- CO on C-type (bixbyite) In2O3(111) after fluorination to 3.4 bridging F per square nanometre, molecularly adsorbed at 0.56 per nm²: HSE06-D3//r2SCAN+rVV10 (remark: not checked against measurements; a bond of the surface opens) adsorbate binding energy Eb (more negative = stronger binding) -0.48 eV
- an extra Zn atom in fluorosilicate glass (SiOF) with 7% F, charge +2, Fermi level at mid-gap, mean over cells' lowest sites: HSE06 on r2SCAN geometries (remark: not checked against measurements; the glass is a bond-switching model) solution energy referenced to the isolated Zn atom 1.32 eV
- amorphous Ga-Zn mixed oxide with a molar Ga-to-Zn ratio of 1:1, Zn atom (bonded to 4 O; 3.94 Å from the defect) at interstitial H (charge +1; as a hydroxyl; nearest metals Ga at 2.4 Å, Ga at 2.4 Å, Ga at 2.9 Å, Ga at 3.1 Å and Ga at 3.7 Å): r2SCAN (remark: not checked against measurements; a learned potential made the glass; without the cell's charged background, about 0.2 eV higher per unit of positive charge; with the core hole its sign may differ) initial-state ΔBE(Zn 1s) vs. the Zn mean in the defect-free film -0.06 eV, Zn 1s BE shift (initial state only, same atom, defective minus pristine) 0.07 eV
- the gas-phase reaction [Ti(nPr)4]2 → 2 Ti(nPr)4: PBE0-D3(BJ) (remark: not checked against measurements; the dimer is a loose pair) dissociation enthalpy at 298 K 34.5 kJ/mol, entropy of reaction, ΔS_rxn (T = 298 K, P = 1 bar) 205 J/(mol K)
- step in which adsorbed Al(C2H5)2 and adsorbed RuCl4 react to give adsorbed Al(C2H5)2Cl and adsorbed RuCl3 on Al-terminated RuAl(100): harmonic transition-state theory on RPBE//rev-vdW-DF2 (remark: a bond is so stretched that an adsorbate may be little more than its pieces) log10(k_rev/s⁻¹) at 300 °C, per site at unit coverages 1.5
- adsorbed CH2CC on Al/Ni-terminated NiAl(110): rev-vdW-DF2 net QTAIM charge on the adsorbate -1.52 e, ΔΦ upon adsorption (1 adsorbate per 0.94 nm²) -0.28 eV, largest harmonic frequency of the adsorbed species 3102 cm^-1
- Mn at the metal/ceramic-type coincidence boundary joining Cu(111) to the Si-terminated (111) face of 3C-SiC, solute coverage 1 atom per 0.72 nm², 13:9 coincidence cell, 13.9° rotation, SiC strained -1.4% and -1.4%: PBEsol (remark: not checked against measurements; an idealized interface, with no sites tried inside the SiC) energy change on moving the solute from a substitutional site in bulk Cu to the most stable segregation site -0.34 eV
- O_i in amorphous InGaZnO4 with a low mass density of 5.24 g/cm³, site with a peroxo group for q = 0, binding Ga (1.93 Å) and In (2.28 Å) through one O, Zn (1.96 Å) and In (2.22 Å) through the other: r2SCAN (remark: a learned potential made the glass; not checked against measurements, and a related check on crystals missed; a single hole may be bound too weakly; one site in one model; a lower form of another sort isn't counted) acceptor level (0/-) below Ec 0.50 eV, double acceptor level (-/2-) below Ec 0.89 eV, acceptor level (0/-) above Ev 0.77 eV, double acceptor level (-/2-) above Ev 0.38 eV
- a-SiO2 (4.1 OH/nm²), reaction W(CO)6 → W(CO)5* + CO at a full inhibitor layer of (dimethylamino)trimethylsilane (bound by SiMe3(NMe2) + H* → SiC3H9* + C2H7N; 2.8 per nm²), 1.45 nm² supercell, gas pressure 10 Pa: transition-state theory on ωB97M-V//r2SCAN+rVV10 (remark: not checked against measurements; an unconfirmed saddle; one patch of a glass that a learned potential made; the slab has a lower form; with estimated vibrations) Arrhenius activation energy for reaction from the adsorbed state (250 °C) 1.90 eV, decadic logarithm of the rate coefficient in s⁻¹ for reaction out of the adsorbed state at 250 °C -6.2, lg(k_rev/s⁻¹), T = 250 °C 7.3, log10 of the reactive sticking probability at 250 °C -18.0
- gas-phase reaction Ir(CH2CHCHCH2)Cp → IrCp + CH2CHCHCH2: a collision-limit estimate on PBE0-D3(BJ) with Lindemann falloff (remark: not checked against measurements; the products need a change of spin) log10 of the upper limit to the rate constant in s⁻¹ at 300 °C in 100 Pa of N2 -21.3
- one extra H2O molecule (intact or dissociated into two OH groups) in amorphous In-Ga-Zn-O (In:Ga:Zn = 1:3:6), at a site beside a void where it rests at charge 0 as two hydroxyls, with O bonded to Ga at 1.93 Å, Zn at 2.18 Å, In at 2.28 Å, and O bonded to Zn at 2.00 Å, Zn at 2.08 Å, Ga at 2.12 Å, Fermi level at the conduction band minimum, against water vapour: HSE06 (relaxed in HSE06) (remark: a learned potential made the glass; not checked against measurements, and a related check on crystals missed; without dispersion; one site in one model) E_f (q = 0) -0.71 eV
- O-covered Mo(110) (0.50 ML, threefold sites, 2×1), C atom (bonded to 3 H and Si; one of 3 alike) of intact adsorbed SiMe3(OMe), surface concentration Γ = 0.89 nm⁻²: PBEsol ΔSCF on r2SCAN+rVV10 geometries (remark: its lab check passed, but had no case like this; at best metastable, as a reacted form is lower) C 1s core-level binding energy (CLBE, Fermi-level reference, aligned to one measured peak) 284.12 eV
- dissociation of adsorbed AlH3Cl into adsorbed AlH3 and Cl on Ir(111): RPBE//rev-vdW-DF2 (remark: a bond is so stretched that an adsorbate may be little more than its pieces; the barrier may be far too high, as the path may not begin at the reactant's lowest pose) ETS − EIS, with the adsorbed reactant as initial state 1.54 eV
- In-Ga-Zn oxide (amorphous, 1:3:2 metal atomic ratio), In atom (with a share of the trapped electrons; neighbours O at 2.08, 2.19 and 2.37 Å; nearest metal Ga at 2.71 Å; 2.96 Å from the defect) at an O vacancy holding one H (charge -1; as H on metal; the missing O was bonded to 1 In and 2 Ga; nearest metals Ga at 1.8 Å, Ga at 2.0 Å, Ga at 2.8 Å, In at 3.0 Å and Zn at 3.3 Å): LAK ΔSCF on r2SCAN geometries (remark: not checked against measurements; a learned potential made the glass; metals trap two of the electrons, and in HSE06 such forms are almost never as stable as charge +1; includes a lasting rearrangement of the glass; without the cell's charged background, about 0.2 eV higher per unit of positive charge) indium 3d core-level binding energy minus its mean value in the film without defects -0.30 eV
- SiH2F2(ads) → SiH2F(ads) + F(ads) on Si-terminated C54-phase TiSi2(111): harmonic transition-state theory on RPBE//rev-vdW-DF2 (remark: the reactant is unbound in this method, so this means little) log10 k_fwd (s⁻¹) at 200 °C 3.1, log10 k_fwd (s⁻¹) at 300 °C 4.6, log10 k_fwd (s⁻¹) at 400 °C 5.7
- gas-phase dissociation Hf(OMe)3 → Hf(OMe)2 + OCH3: ωB97M-V//ωB97X-D3(BJ) (remark: not checked against measurements) bond strength (BDE, 0 K) 4.71 eV